DFT (PBEsol) predicts that a substitutional Al impurity at the Sn site in La$_{3}$Pd$_{2}$NiSn$_{3}$ (space group P31m) (1 in 9) has a substitution energy of 0.47 eV.
DFT (PBEsol) gives a substitutional Sn impurity at the Ge site (8-fold site) in HfGe$_{2}$ (space group C2/c) (1 in 20) a substitution energy of 0.54 eV.
PET-MAD-S 1.6 (machine-learned potential) predicts that a substitutional Sr impurity at the La site (site 1 of 2) in La$_{3}$TiPd$_{12}$ (space group P4/mmm) (1 in 6) has a substitution energy of 1.39 eV.
PET-MAD-S 1.6 (machine-learned potential) gives Bi substituting for Pb in La3PbC (space group R-3m) (1 in 7) a substitution energy of -0.31 eV.
DFT (PBEsol) gives a substitutional Pt impurity at the Zn site in ZnAl$_{2}$O$_{4}$ spinel (1 in 4) a substitution energy of 6.32 eV.
DFT (PBEsol) gives a substitutional Au impurity at the Ag site (next to 6 Ag and 6 Co) in Co$_{5}$Ag$_{3}$ (space group P1) (1 in 12) a substitution energy of -0.34 eV.
HSE06 hybrid DFT gives C substituting for N (site 3 of 4) in Hf7ZrN8 (space group P-1) (1 in 16) (remark: doubtful: it includes the strain energy of another functional's geometry) a substitution energy of 0.94 eV.
DFT (PBEsol) predicts that a substitutional Ga impurity at the Cd site (site 2 of 3) in Cd$_{5}$HgO$_{6}$ (space group C2/m) (1 in 15) has a substitution energy of -1.68 eV.
r²SCAN+SOC gives a substitutional La impurity at the Y site in Y$_{2}$Pt$_{3}$Cu (space group P6$_{3}$/mmc) (1 in 12) (remark: doubtful: it includes the strain energy of another functional's geometry) a substitution energy of 0.40 eV.
BEEF-vdW gives a substitutional Cl impurity at the C site (site 1 of 2) in Hf$_{4}$NbC$_{2}$N$_{3}$ (space group Cm) (1 in 6) (remark: doubtful: it includes the strain energy of another functional's geometry) a substitution energy of 3.32 eV.
PET-OMat-S+D3(BJ) (machine-learned potential) gives a substitutional Au impurity at the Cd site in ordered Cd$_{0.25}$Zn$_{0.75}$S$_{0.5}$Se$_{0.5}$ (space group Cm) (1 in 4) a substitution energy of 1.86 eV.
r2SCAN meta-GGA gives a substitutional Rb impurity at the Sr site in SrZrO$_{3}$ (space group Pnma) (1 in 8) a substitution energy of 5.25 eV.
r2SCAN meta-GGA predicts that a substitutional Si impurity at the Ga site (next to 2 As and 2 Sb) in ordered GaAs$_{0.25}$Sb$_{0.75}$ (space group P-4m2) (1 in 16) (remark: doubtful) has a substitution energy of 1.33 eV.
HSE06+D3(BJ) gives a substitutional Te impurity at the Se site (site 1 of 3) in TaSn$_{3}$S$_{4}$Se$_{4}$ (space group Pm) (1 in 8) a substitution energy of 0.51 eV.
SevenNet-0 (machine-learned potential) predicts that a substitutional Zn impurity at the Ga site in Mg$_{2}$Rh$_{5}$GaB$_{2}$ (space group P4/mbm) (1 in 4) has a substitution energy of 0.74 eV.
r2SCAN meta-GGA gives a substitutional Sb impurity at the Si site in Nb$_{4}$SiC$_{2}$ (space group Cmcm) (1 in 6) a substitution energy of 2.08 eV.
DFT-LDA predicts that a substitutional S impurity at the P site (site 4 of 4) in In$_{3}$Al$_{3}$P$_{4}$As$_{2}$ (space group P3m1) (1 in 12) (remark: doubtful: it includes the strain energy of another functional's geometry) has a substitution energy of -0.01 eV.
DFT (PBEsol) gives Sn substituting for Al in PdAl (space group P213) (1 in 16) (remark: doubtful) a substitution energy of 0.89 eV.
DFT-LDA predicts that a substitutional Ge impurity at the Nb site in ScNbO$_{4}$ (space group Pnc2) (1 in 8) (remark: doubtful: it includes the strain energy of another functional's geometry) has a substitution energy of 6.51 eV.
DFT (PBEsol) predicts that a substitutional Mg impurity at the In site in Y$_{5}$Ag$_{2}$In (space group I4/mcm) (1 in 4) has a substitution energy of 1.33 eV.
TM gives a substitutional Cl impurity at the Se site (site 1 of 5) in Hf$_{2}$Pt$_{3}$Se$_{5}$Te$_{5}$ (space group Cm) (1 in 10) (remark: doubtful: it includes the strain energy of another functional's geometry) a substitution energy of 0.11 eV.
HSE06 hybrid DFT predicts that a substitutional Se impurity at the Nb site in fergusonite LaNbO$_{4}$ (space group C2/c) (1 in 4) has a substitution energy of 8.75 eV.
r2SCAN meta-GGA predicts that a substitutional Co impurity at the Pt site (site 3 of 5) in RuPt$_{12}$Pd$_{3}$ (space group P4/mmm) (1 in 24) (remark: doubtful) has a substitution energy of -0.29 eV.
GAM predicts that Na substituting for Rh in CsCl-type RhIn (space group Pm-3m) (1 in 16) has a substitution energy of 2.46 eV.